DFT (PBEsol) run on Cs3 P1 S3 (R3m), +1.5% uniaxial strain along [1-100], other dimensions held finished: E(ε) − E(0) = 0.439 meV atom⁻¹, longitudinal stress in uniaxial tension (+) or compression (−) = 0.281 GPa
DFT (r2SCAN) run on FeSi-type RuGe, +0.75% biaxial strain in the (111) plane finished: E(ε) − E(0) = 1.963 meV atom⁻¹, average in-plane normal stress (+ tensile, − compressive) = 2.872 GPa
r2SCAN+D3(BJ) run on As2Se3 (R-3m), +3.6% biaxial strain in the (0001) plane finished: E(ε) − E(0) = 21.78 meV atom⁻¹, average in-plane normal stress (+ tensile, − compressive) = 4.056 GPa
DFT (r2SCAN) run on Mg1 Pb3 Se2 Te2 (R3m), -1% biaxial strain in the (10-10) plane finished: E(ε) − E(0) = 1.431 meV atom⁻¹, average in-plane normal stress (+ tensile, − compressive) = -0.769 GPa
DFT (PBEsol) run on Ge1 O4 Zr1 (Cmmm), +1.5% biaxial strain in the (001) plane, other dimensions held finished: E(ε) − E(0) = 6.385 meV atom⁻¹, average in-plane normal stress (+ tensile, − compressive) = 6.392 GPa
rVV10 run on In1 S3 Sb1 (C2/m), -0.5% biaxial strain in the (100) plane finished: E(ε) − E(0) = 0.375 meV atom⁻¹, average in-plane normal stress (+ tensile, − compressive) = -0.478 GPa
DFT (LDA) run on F6 Pd1 Tl2 (Fm3̄m), -0.75% uniaxial strain along [110] finished: E(ε) − E(0) = 0.073 meV atom⁻¹, longitudinal stress in uniaxial tension (+) or compression (−) = -0.193 GPa
MACE-MPA-0 (machine-learned potential) run on NaAl2S3I (Cm), -0.75% biaxial strain in the (001) plane finished: E(ε) − E(0) = 0.599 meV atom⁻¹, average in-plane normal stress (+ tensile, − compressive) = -0.484 GPa
DFT (PBEsol) run on Cd1 Cu2 S1 Se3 Sn1 (Cm), +1% uniaxial strain along [010] finished: E(ε) − E(0) = 0.493 meV atom⁻¹, longitudinal stress in uniaxial tension (+) or compression (−) = 0.686 GPa
rMS-RPBEl run on Cd1 Mg1 S4 Zn2 (I4̄2m), +0.75% uniaxial strain along [110] finished: E(ε) − E(0) = 0.320 meV atom⁻¹, longitudinal stress in uniaxial tension (+) or compression (−) = 0.626 GPa
PET-OMat-S (machine-learned potential) run on Sc3CoIn2 (P4/mmm), -2.4% biaxial strain in the (110) plane finished: E(ε) − E(0) = 11.71 meV atom⁻¹, average in-plane normal stress (+ tensile, − compressive) = -4.106 GPa
DFT (PBEsol) run on Sn1 Sr4 Te5 (I4/mmm), -1.5% uniaxial strain along [001] finished: E(ε) − E(0) = 2.353 meV atom⁻¹, longitudinal stress in uniaxial tension (+) or compression (−) = -1.474 GPa